{"formula": "amorphous Ta2O5 with 4.7 OH per nm²", "case": "full inhibitor layer of pyridine (bound by pyridine → pyridine*), 1.27 nm² cell, 1.6 molecules per nm²", "xc": "transition-state theory on optB88-vdW//r²SCAN+rVV10", "remark": "r2SCAN+rVV10 missed its lab check on layers' densities and losses; one more molecule would fit; one patch of a glass that a learned potential made; the slab has a lower form", "common logarithm of k_des in s⁻¹ for the molecularly adsorbed species leaving intact at 150 °C": 2.5, "common logarithm of k_des in s⁻¹ for the molecularly adsorbed species leaving intact at 250 °C": 5.3, "common logarithm of k_des in s⁻¹ for the molecularly adsorbed species leaving intact at 350 °C": 7.2, "common logarithm of k_des in s⁻¹ for the molecularly adsorbed species leaving intact at 450 °C": 8.5}
{"formula": "amorphous InGaZnO_x (In/Ga/Zn molar ratio 2/2/1)", "case": "O atom (bonded to 1 In and 2 Ga at 1.84 to 2.24 Å), defect-free, melt-quenched sample 8", "xc": "HSE06 on r²SCAN geometries", "remark": "such values missed their lab check; a learned potential made the glass", "¹⁷O quadrupole coupling C_Q (eQV_zz/h) [MHz]": -4.88}
{"formula": "bare Ru(0001)", "case": "reaction Ru(tmm)(CO)3 → Ru(tmm)(CO)3* (between the inhibitors; Ru(tmm)(CO)3 = tricarbonyl(trimethylenemethane)ruthenium) at a full inhibitor layer of pivalic acid (bound by tBuCOOH → C5H9O2* + ½ H2; 3.8 per nm²), less one molecule per cell,, 1.57 nm² cell, gas at 10 Pa", "xc": "transition-state theory on r²SCAN+rVV10", "remark": "not checked against measurements; from a constrained structure, not a true saddle; the inhibitors move aside, over an unknown barrier; the top may be a constrained point on the way into the layer; with estimated vibrations", "base-10 logarithm of the Arrhenius A factor for reaction from the adsorbed precursor state in s⁻¹ at 250 °C": 12.1, "log10[k(250 °C)/s⁻¹] for the adsorbed precursor state reacting": 6.3}
{"formula": "two-atom system of uncharged Sc and Ru in free space", "case": "different orbitals for different spins, lowest state found", "xc": "scalar-relativistic r²SCAN", "twice the total spin projection (2S_z) at 1.2 Å": 1, "twice the total spin projection (2S_z) at 1.3 Å": 1, "twice the total spin projection (2S_z) at 1.4 Å": 1, "twice the total spin projection (2S_z) at 1.5 Å": 1, "twice the total spin projection (2S_z) at 1.6 Å": 1, "twice the total spin projection (2S_z) at 1.8 Å": 1}
{"formula": "Mo(111) with one Mo atom 5.2 Å below the surface replaced by Sn", "xc": "BEEF-vdW on rescaled rev-vdW-DF2 geometries", "remark": "the same calculation in rev-vdW-DF2 missed its lab check on pure metals", "substitution energy referenced to solid α-Sn and solid Mo [eV]": 1.11}
{"formula": "ZrP", "sg": "Fm-3m", "xc": "r²SCAN + SOC", "remark": "not checked against measurements", "e-ph coupling constant": 0.783, "electron–phonon transport coupling parameter": 1.18, "logarithmically averaged phonon energy ħω_log [meV]": 16.1}
{"formula": "decomposition of chemisorbed or physisorbed HfCl3 to surface-bound HfCl2 and Cl on Hf/N-terminated HfN(100)", "xc": "harmonic transition-state theory on r²SCAN+rVV10//rev-vdW-DF2", "remark": "the same calculation in rev-vdW-DF2 missed its lab check on barriers; the program warned about an electronic state", "200 °C forward rate constant, log10(k/s⁻¹)": 7.7, "300 °C forward rate constant, log10(k/s⁻¹)": 8.6, "400 °C forward rate constant, log10(k/s⁻¹)": 9.2, "base-10 logarithm of the per-site reverse rate constant in s⁻¹ at 300 °C and unit coverages": 7.1}
{"formula": "F-terminated Ge(111) (one F per surface Ge atom)", "case": "etch step (*Ge)2GeF2 + HF(g) → (*Ge)GeF3 + *GeH (HF breaking the Ge-Ge back bond; once the site has reacted with 1 F2), cell area 1.25 nm²", "xc": "transition-state theory on HSE06-D3(BJ)//r²SCAN+rVV10", "remark": "r2SCAN+rVV10 missed its lab check on barriers; an adsorbed atom starts beneath the surface; other bonds change too", "log₁₀[r(1 Torr, 25 °C)/s⁻¹] for reaction from the gas phase (r per free site)": -16.4, "log₁₀[r(1 Torr, 250 °C)/s⁻¹] for reaction from the gas phase (r per free site)": -7.7, "log₁₀[r(1 Torr, 600 °C)/s⁻¹] for reaction from the gas phase (r per free site)": -3.0, "log base 10 of the per-second reaction rate constant of the adsorbed species at 25 °C": -10.5, "log base 10 of the per-second reaction rate constant of the adsorbed species at 250 °C": -0.2}
{"formula": "two-atom system of uncharged N and Na in free space", "case": "lowest potential curve found, separated-atom asymptote set to zero", "xc": "scalar-relativistic MP2", "remark": "not checked against measurements", "interaction energy at a separation of 0.7 Å [eV]": 72.83, "interaction energy at a separation of 0.8 Å [eV]": 45.10, "interaction energy at a separation of 0.9 Å [eV]": 29.48, "interaction energy at a separation of 1 Å [eV]": 20.10, "interaction energy at a separation of 1.1 Å [eV]": 14.03, "interaction energy at a separation of 1.2 Å [eV]": 9.860}
{"formula": "third transition structure along the Si–N scission pathway for the aqueous reaction of H2SO4 with silicon nitride modeled as a Si(NH2)3-N(SiH3)2 cluster", "case": "3 further explicit waters, etchant at 1 mol/L, its parts already together, associative path; at this point: H transfer", "xc": "B3LYP-D4/C-PCM", "Si-N bond distance (bond to the leaving group) [Å]": 1.744, "abs(ν_imag) [1/cm]": 870}
{"formula": "gaseous ZrF2Cl2", "case": "name: dichlorodifluorozirconium", "xc": "ωB97M-V//ωB97X-D3(BJ)", "Zr 4d weight in the excess-electron MO of the relaxed anion [%]": 66, "Zr 5s weight in the excess-electron MO of the relaxed anion [%]": 18, "Cl 3p weight in the excess-electron MO of the relaxed anion [%]": 6, "excess-electron MO fraction outside the free atoms' occupied AO shells (optimized anion) [%]": 6, "root-mean-square radius of the excess electron's orbital at the optimized anion geometry [Å]": 1.7}
{"formula": "a (110) superlattice of rock-salt MgO and BeO", "case": "5 and 1 cation planes in turn, stress-free, space group Pm, pseudocubic axes a ≤ b", "xc": "DFT-PBEsol", "remark": "the same calculation in r2SCAN+rVV10 missed its lab check", "soft-mode frequency (E ∥ a) [1/cm]": 374, "soft-mode frequency along the b axis [1/cm]": 374, "c-axis soft-mode frequency [1/cm]": 358, "soft-mode share of the a-axis lattice permittivity": 0.15, "soft-mode fraction of the ionic dielectric constant along b": 0.15, "soft-mode share of the c-axis lattice permittivity": 0.49}
{"formula": "4H-carborundum", "sg": "P6_3mc", "case": "F substitutional on C, minimum-energy configuration at every charge state", "xc": "DD-r²SCAN", "remark": "not checked against measurements", "min eig(Pij), elastic dipole tensor, q = +3, EF − E_VBM = 0 (positive for expansion) [eV]": -1.7, "intermediate principal double-force moment of the defect (elastic dipole, positive = expansive), charge +3, Fermi level at the top of the valence band [eV]": 10.1, "largest elastic dipole eigenvalue at charge +3, Fermi energy at the valence-band maximum (positive if the lattice expands) [eV]": 12.3}
{"formula": "amorphous InGaZnO4 of low density (5.24 g/cm³)", "case": "In atom (bonded to 5 O; 3.75 Å from the defect) at an O vacancy holding one H (charge -1; as H on metal; the missing O was bonded to 2 Ga and 1 Zn; nearest metals Ga at 1.7 Å, Ga at 1.8 Å, Zn at 3.1 Å, Zn at 3.3 Å and In at 3.4 Å)", "xc": "LAK on r²SCAN geometries", "remark": "such values missed their lab check, which had only other elements; a learned potential made the glass; metals trap two of the electrons, and in HSE06 such forms are almost never as stable as charge +1", "C_Q(¹¹⁵In) [MHz]": 90}
{"formula": "InP(100)-(2×2), ending in P dimers with one H each", "case": "etch step *In + *PH2 + HF(g) → *In-F + PH3(g) (HF turning PH2 into PH3; once the site has reacted with 1 HF), 1.39 nm² supercell", "xc": "rev-vdW-DF2//r²SCAN+rVV10", "remark": "not checked against measurements; a better way to the gas may need less; the product is barely a minimum", "desorption energy of the volatile product [eV]": 1.75}
{"formula": "the reaction Ta(CH3OH)(CH3O)N* → Ta(CH3O)N* + CH3OH* on N-terminated ε-TaN(10-11)", "xc": "r²SCAN+rVV10//rev-vdW-DF2", "remark": "the same calculation in rev-vdW-DF2 missed its lab check; the barrier may be far too high, as the path may not begin at the reactant's lowest pose", "activation barrier relative to the adsorbed reactant [eV]": 0.79}
{"formula": "amorphous InGaZnO_x (In/Ga/Zn molar ratio 3/2/1)", "case": "O atom (bonded to 1 In and 2 Ga; 3.62 Å from the defect) at an O vacancy holding two H (charge 0; as two H on metals; the missing O was bonded to 2 In and 1 Zn; nearest metals In at 2.0 Å, Zn at 2.3 Å, In at 2.4 Å, Ga at 2.8 Å and Ga at 3.4 Å)", "xc": "LAK on r²SCAN geometries", "remark": "such values missed their lab check; a learned potential made the glass", "¹⁷O quadrupole coupling C_Q (eQV_zz/h) [MHz]": 5.12}
{"formula": "α-aluminum(III) oxide", "case": "vacant O site next to a Ge substitutional on Al, charge 0, spin 1/2, about C1 symmetry, nucleus: O with 3 Al at 1.84 to 1.97 Å and 1 Ge at 1.95 Å, 1.95 Å from the atom with the most spin", "xc": "DD-PBE0 on HSE06 geometries", "remark": "the sign means little, as η is near 1", "¹⁷O quadrupole coupling constant [MHz]": 2.32}
{"formula": "polar o-Hf0.5Zr0.5O2 with 6.25% of the cations replaced by La and 1.56% of the O sites left vacant as compensation", "case": "(001) film, -2% epitaxial strain, one Hf15Zr15La2O63 SQS supercell", "xc": "DFT-r2SCAN", "remark": "not checked against measurements", "computed VBM–CBM gap (counting any defect levels) [eV]": 4.08}
{"formula": "hcp calcium metal", "case": "(11-20) single crystal, in-plane transport perpendicular to [0001], fully diffuse surface scattering (p = 0)", "xc": "r²SCAN + a Boltzmann size-effect model", "remark": "not checked against measurements", "295 K resistivity of a square nanowire, 5 nm × 5 nm cross-section [uOhm cm]": 41.8, "295 K resistivity of a square nanowire, 10 nm × 10 nm cross-section [uOhm cm]": 25.9, "295 K resistivity of a square nanowire, 20 nm × 20 nm cross-section [uOhm cm]": 17.5}
{"formula": "Hf0.5Zr0.5O2, polar orthorhombic Pca21 structure, O sublattice 1.56% vacant with no charge compensation", "case": "zero external stress, one special quasi-random Hf16Zr16O63 cell, domain-wall-free switching with interchange of the spacer and polar layers", "xc": "DFT-r2SCAN", "remark": "not checked against measurements", "energy barrier for polarization reversal [meV per formula unit]": 60.0, "energy difference between the reversed and initial states at fixed dopant positions [meV per formula unit]": 8.2, "c-axis spontaneous polarization, half the polarization change on switching [μC/cm2]": 52.2}
{"formula": "gas-phase electron-impact dissociative ionization RuClBr + e⁻ → Br⁺ + RuCl + 2e⁻", "xc": "PBE0-D3(BJ)//ωB97X-D3(BJ)", "remark": "not checked against measurements; includes a large, rough spin-orbit shift", "Eth (thermochemical, 0 K) [eV]": 15.21}
{"formula": "vacuum-separated HfO2 (111) slab containing 5 cation planes and constructed from the non-centrosymmetric orthorhombic structure (space group Pca2_1)", "case": "polar c axis, bare surfaces", "xc": "r²SCAN on r²SCAN+rVV10 geometries", "remark": "not checked against measurements", "energy of the parent bulk crystal relative to the bulk monoclinic (P21/c) phase [meV per cation]": 61.7, "vacuum level (VL) offset of the +P face with respect to the −P face [eV]": -2.24}
{"formula": "acid hydrolysis of the Ge–O bond in the GeO2 cluster model Ge(OH)F2-OGe(OH)3 by aqueous H3O⁺", "case": "3 additional explicit water molecules, 1 M etchant, associative mechanism", "xc": "ωB97M-V/SMD//B3LYP-D4", "remark": "this method missed its lab check; probably too high, as the hydronium must stay beside the bond", "ΔG‡(25 °C, largest rise from reactants or any earlier minimum) [kJ mol⁻¹]": 52.4, "log₁₀(k_TST/s⁻¹) per bond (25 °C, [etchant] = 1 M)": 3.6, "log_10 of the per-bond second-order Eyring rate constant (M⁻¹ s⁻¹) at 25 °C in the dilute limit": 3.6}